DFT results

When C16H6F4N2O2 in P21/c is calculated with rVV10 (remark: doubtful), the CBM effective mass is 4.09 m₀.
When SiTe in Cmc21 is calculated with r²SCAN+rVV10, the average volume per atom is 28.7 A^3/atom.
We ran r²SCAN on La3Ni2Sn7 in Cmmm and found that its longest La–X distance (X = first-shell neighbor) is 3.628 Å.
We ran PET-OMat-S (machine-learned potential) on GeNi5 in Cmmm (remark: without LO-TO splitting) and found that its top zone-centre optical mode is 282 1/cm.
When Ga2InSe2Te in P3m1 (-2% biaxial strain in the (0001) plane) is calculated with evGW@r²SCAN, the calculated lowest direct band-gap energy E_dir is 1.777 eV.
We ran SOGGA on Fe5MnNi2 in P42/mmc (remark: doubtful: it includes the strain energy of another functional's geometry) and found that its ΔE relative to the I4/mmm configuration is 12.82 meV/atom.
We ran MACE-MPA-0 (machine-learned potential) on Bi2FeNb6 in P-62m (-1.5% biaxial strain in the (11-20) plane) and found that its average volume per atom is 18.7 A^3/atom.
We ran r²SCAN on CrPt12Zn3 in P4/mmm (-1% biaxial strain in the (001) plane) and found that its density of states within about 0.4 eV of the Fermi energy is 0.787 states/eV per atom, its electron spin polarization in an energy window around EF is 13.28 %, its largest local spin magnetic moment μ_spin is 2.998 μB, its strain energy per atom is 2.686 meV/atom and its half-trace of the in-plane stress tensor (compression negative) is -3.044 GPa.
We ran mBEEF on Hf5Ta2 in C2/m and found that its average volume per atom is 20.1 A^3/atom.
When FeO6Pb2Sn in R-3 (R-3 order with 100% unlike pairs) is calculated with r²SCAN+rVV10, the calculated density is 7.450 g/cc, the average distance from each atom to its closest neighbor is 2.015 Å, the cell length a is 5.279 Å and the cell parameter along the c axis is 37.96 Å.
We ran r²SCAN on AlCo3U2 in P63/mmc and found that its heat of formation is -0.21 eV per atom.
When LuNbO4 in I41/amd is calculated with SevenNet-l3i5+D3(BJ) (machine-learned potential), the bulk modulus B is 135 GPa.
We ran HSE06 on Se2Sn in Fd-3m and found that its calculated lowest direct band-gap energy E_dir is 1.224 eV. As measured, Se2Sn (CdI2 type, P-3m1) has a smallest direct gap of 1.62 eV (single crystal, 300 K, forbidden direct transitions, optical absorption edge).
When CoPt5 in Cmmm is calculated with N12, the heat of formation is -0.04 eV per atom.
When Bi2PdZr6 in P-62m is calculated with r²SCAN, the calculated density is 8.684 g/cc, the average distance from each atom to its closest neighbor is 2.904 Å, the cell length a is 7.954 Å, the cell parameter along the c axis is 3.740 Å and the mean Pd-site bond distance (CN = 6) is 2.706 Å.
When CrN5Ti4 in R-3m is calculated with PBEsol, the density of states within about 0.2 eV of the Fermi energy is 0.408 states/eV per atom, the electron spin polarization in an energy window around EF is -3.13 % and the largest local spin magnetic moment μ_spin is 1.857 μB.
When cubic BaTiO3 in Pm-3m (at 16 GPa) is calculated with LDA (remark: doubtful), the hole effective mass mh* harmonically averaged over directions is 0.558 m₀.
When ClNdO4Y2 in P4/mmm is calculated with MACE-MPA-0 (machine-learned potential), the heat of formation is -3.32 eV per atom.
When PdTa2Se6 in C2/m is calculated with LDA (remark: doubtful: it includes the strain energy of another functional's geometry), the heat of formation is -0.59 eV per atom.
We ran r²SCAN-L on Na2LaYSe4 in P2/m and found that its average volume per atom is 26.7 A^3/atom.
When Mn3Ni4Pt4 in Immm (-0.75% biaxial strain in the (001) plane) is calculated with PBEsol (remark: not the ground state), the average volume per atom is 12.6 A^3/atom.
We ran GFN1-xTB (tight binding) on δ′-Ti2N in I41/amd (+1.2% uniaxial strain along [001]) and found that its strain energy per atom is 0.835 meV/atom and its axial stress under uniaxial loading (tensile positive) is 1.483 GPa.
We ran r²SCAN+SOC on HgZn4S3Se2 in Imm2 (remark: doubtful: it includes the strain energy of another functional's geometry) and found that its heat of formation is -0.78 eV per atom.
When Cs2HgNa2Sb2 in R-3m is calculated with HSE06, the heat of formation is -0.43 eV per atom.